At the PBEsol level, O6Pb2SnTi (space group P4/mmm) shows a mean atomic volume of 12.8 Å³/atom.
According to PBEsol, beta-Co has a density of 9.419 g/cm3, a mean nearest-neighbor separation of 2.449 Å, a length of lattice vector a of 3.464 Å and a mean bond length between the Co site and its 12 nearest neighbours of 2.449 Å. Measurements on it find a density of 8.7 g/cm³ (β, fcc (A1), 291 K) and a = 3.54 Å (fcc, 298 K).
According to PBE, ordered ScTa0.5Nb0.5O4 (space group C2) has a hole eff. mass (directional harmonic avg.) of 2.396 m_0.
At the PBE level, FeSn2W (space group P21) ((010) in-plane biaxial strain of +2.4%, no out-of-plane cell relaxation) shows a mean nearest-neighbor separation of 2.696 Å, a smallest first-neighbour distance of tungsten of 2.794 Å and a largest W–ligand distance in the first coordination shell of 3.125 Å.